DFT results

We ran r²SCAN on TlCaCl3 (Cmcm) and found that its ρ_calc is 4.10 g/cm^3, its energy relative to competing phases is -14 meV per atom and its cohesive energy is 3.74 eV atom⁻¹. As measured, TlCaCl3 (phase not stated) has a density of 3.77 g/cm³.

When CuNiS₂ (R3m) is calculated with PBEsol, the net magnetic moment μ is 0.0 Bohr magnetons per atom.

We ran r²SCAN on the (211) surface of fcc Ir (Fm-3m) and found that its surface energy is 3.0 J/m2.

We ran r²SCAN on a neutral Ta vacancy in Ta3N5 (Cmcm) (Ta-rich) and found that its defect formation enthalpy ΔH_f is 8.7 eV.

We ran r²SCAN on the (0001) surface of SmCuCd (P-62m) and found that its surface energy is 1.2 J/m2.

We ran r²SCAN on GdBiO₃ (R3̄) (remark: without LO-TO splitting) and found that its highest-frequency Γ mode without LO–TO splitting is 567 cm^-1.

We ran HSE06+D3 on LiCuGa₂S₄ (I4̄) and found that its calculated energy band gap is 3.2 eV.

When a (101̄0)-oriented surface of NdPdAs (P6₃/mmc) (slab: large) is calculated with r²SCAN, the r2SCAN-calculated carbon adsorption energy ΔE_C is 3.202 eV.

We ran r²SCAN+rVV10 on MgAl2O4 spinel (Fd-3m) and found that its compression modulus is 203 GPa. In experiments on it, the bulk modulus is 197.9 GPa (spinel, 298 K, adiabatic, from single-crystal constants).

We ran r²SCAN on bilayer Ruddlesden–Popper La327 (Cmcm) and found that its formation energy is -2.8 eV atom⁻¹.

When the neutral N vacancy in Zr₄InN₂ (Cmcm) (N-rich growth conditions) is calculated with r²SCAN, the defect formation enthalpy ΔH_f is 4.2 eV.

When a (110)-oriented surface of Tm₅Ir₄Si₁₀ (P4/mbm) is calculated with BEEF-vdW, on RPBE's structures, the BEEF-vdW hydrogen adsorption energy E_ads is -0.49 eV, the CO adsorption energy (BEEF-vdW) is -1.61 eV and the BEEF-vdW adsorption energy of H relative to that of CO is 1.12 eV.

When a (110)-oriented surface of zinc cyanamide (I4̄2d) is calculated with r²SCAN+rVV10, the ionization potential is 6.3 eV.

When Er₆Cu₁₆Al₇ (Fm3̄m) is calculated with r²SCAN, the formation energy is -0.4 eV atom⁻¹.

When a (111)-oriented surface of fluorite hafnium oxide is calculated with r²SCAN, the surface energy is 1.1 J/m2.

When Ti2Mo2C3 (R-3m) is calculated with r²SCAN, the V/N is 11 Å^3/atom.